Simulation summary

With PBEsol, we obtain for Te8WZr (P422) (on the lattice of TiWTe8) a mean nearest-neighbour distance of 2.832 Å and an average of the 8 shortest interatomic distances from the Zr site of 2.929 Å.
With PBEsol, we obtain for Hg2SSe (P4/nmm) (on the lattice of Pb2SSe) a mean nearest-neighbour distance of 2.575 Å and an average of the 6 shortest interatomic distances from the Hg site of 2.982 Å.
With PBEsol, we obtain for BaHfO6SrTi (P42/mmc) (on the lattice of BaSrHfZrO6) a mean nearest-neighbour distance of 2.216 Å and an average of the 6 shortest interatomic distances from the Ti site of 2.035 Å.
With PBE+D3(BJ), we obtain for bismuth triselenide (Pnma) (+2% biaxial strain in the (100) plane, other dimensions held) a mean nearest-neighbour distance of 2.811 Å, a shortest center-to-vertex distance in the Bi coordination polyhedron of 2.746 Å and a largest Bi–ligand distance in the first coordination shell of 3.481 Å.
Calculations on C2HfSi (P3m1) (on the lattice of GeSiC2) with r2SCAN yield a mean nearest-neighbour distance of 1.829 Å and a mean radius of the first coordination shell around the hafnium site of 2.135 Å.
Calculations on Br3IMg2 (P3m1) (+3% uniaxial strain along [11-20], other dimensions held) with PBE+D3(BJ) yield a mean nearest-neighbour distance of 2.711 Å, a shortest center-to-vertex distance in the I coordination polyhedron of 2.856 Å and a largest I–ligand distance in the first coordination shell of 2.885 Å.
With PBEsol, we obtain for AlGaIn2N4 (P21) (+1.5% shear strain between [100] and [010]) a mean nearest-neighbour distance of 1.963 Å, a shortest center-to-vertex distance in the Al coordination polyhedron of 1.876 Å and a largest Al–ligand distance in the first coordination shell of 1.954 Å.
With PBEsol, we obtain for a two-dimensional crystal of MoS6W2 a mean nearest-neighbour distance of 2.396 Å, a thickness between the outermost atoms of 3.128 Å, a lattice parameter along the a axis of 5.447 Å and an average of the 3 shortest interatomic distances from the S site of 2.397 Å.
With PBEsol, we obtain for NbRu3Al2 (Cmmm) (+3.6% uniaxial strain along [001], other dimensions held) a mean nearest-neighbour distance of 2.643 Å, a shortest center-to-vertex distance in the Nb coordination polyhedron of 2.669 Å and a largest Nb–ligand distance in the first coordination shell of 2.670 Å.
Calculations on cubic double perovskite strontium nickel molybdate (+2% biaxial strain in the (001) plane, other dimensions held) with PBEsol yield a mean nearest-neighbour distance of 2.103 Å, a shortest center-to-vertex distance in the Sr coordination polyhedron of 2.791 Å and a largest Sr–ligand distance in the first coordination shell of 2.818 Å.
Calculations on artroeite (AlF3H2O2Pb) (+2.4% biaxial strain in the (001) plane, other dimensions held) with PBE yield a mean nearest-neighbour distance of 1.515 Å, a shortest center-to-vertex distance in the O coordination polyhedron of 0.981 Å and a largest O–ligand distance in the first coordination shell of 0.981 Å.
With PBE, we obtain for a two-dimensional crystal of PtSnTe8Zr2 a mean nearest-neighbour distance of 2.808 Å, a thickness between the outermost atoms of 3.599 Å, a lattice parameter along the a axis of 7.971 Å, a length of lattice vector b of 14.12 Å and an average of the 3 shortest interatomic distances from the Te site of 2.890 Å.
Calculations on GeSi3Sn2 (I-4m2) (+2.25% shear strain between [001] and [110]) with PBEsol yield a mean nearest-neighbour distance of 2.506 Å, a shortest center-to-vertex distance in the Ge coordination polyhedron of 2.449 Å and a largest Ge–ligand distance in the first coordination shell of 2.466 Å.
Calculations on NbO6Sr2Ti (P4/mmm) (+2.4% uniaxial strain along [001], other dimensions held) with PBEsol yield a mean nearest-neighbour distance of 2.141 Å, a shortest center-to-vertex distance in the Nb coordination polyhedron of 1.982 Å and a largest Nb–ligand distance in the first coordination shell of 2.032 Å.
Calculations on BaCaO6Ti2 (P4/mmm) (on the lattice of BaSrTi2O6) with PBEsol yield a mean nearest-neighbour distance of 2.109 Å and an average of the 12 shortest interatomic distances from the Ca site of 2.732 Å.
With PBEsol, we obtain for rock salt lithium chloride (+4.5% biaxial strain in the (110) plane, other dimensions held) a mean nearest-neighbour distance of 2.588 Å, a shortest center-to-vertex distance in the Cl coordination polyhedron of 2.588 Å and a largest Cl–ligand distance in the first coordination shell of 2.644 Å.
With PBE, we obtain for MnAuAl4 (I422) (+1.5% uniaxial strain along [001], other dimensions held) a mean nearest-neighbour distance of 2.641 Å, a shortest center-to-vertex distance in the Mn coordination polyhedron of 2.621 Å and a largest Mn–ligand distance in the first coordination shell of 2.651 Å.
With PBEsol, we obtain for HfMo (P-6m2) (on the lattice of HfV) a mean nearest-neighbour distance of 2.839 Å and an average of the 12 shortest interatomic distances from the Mo site of 2.931 Å.
Calculations on Se4SnZr (P-4m2) (on the lattice of ZrSnS4) with PBE yield a mean nearest-neighbour distance of 2.589 Å and an average of the 2 shortest interatomic distances from the Se site of 2.589 Å.
With PBE, we obtain for AlGaN2 (P3m1) (+3% biaxial strain in the (0001) plane, other dimensions held) a mean nearest-neighbour distance of 1.957 Å, a shortest center-to-vertex distance in the Al coordination polyhedron of 1.925 Å and a largest Al–ligand distance in the first coordination shell of 1.970 Å.
With PBE, we obtain for ScAlGa2N4 (R3m) (+1.6% biaxial strain in the (0001) plane, other dimensions held) a mean nearest-neighbour distance of 2.149 Å, a shortest center-to-vertex distance in the Al coordination polyhedron of 2.114 Å and a largest Al–ligand distance in the first coordination shell of 2.122 Å.
With PBEsol, we obtain for CoGe2Ni3Si2 (Pm) (on the lattice of PdNi3Ge2Si2) a mean nearest-neighbour distance of 2.322 Å and an average of the 10 shortest interatomic distances from the Co site of 2.538 Å.
Calculations on a two-dimensional crystal of S3SeV2 with PBEsol yield a mean nearest-neighbour distance of 2.356 Å, a thickness between the outermost atoms of 3.139 Å, a lattice parameter along the a axis of 3.163 Å, a length of lattice vector b of 5.480 Å and an average of the 6 shortest interatomic distances from the V site of 2.373 Å.
With r2SCAN, we obtain for ZrNbGe4 (F222) (on the lattice of TiNbGe4) a mean nearest-neighbour distance of 2.621 Å and an average of the 10 shortest interatomic distances from the Zr site of 2.801 Å.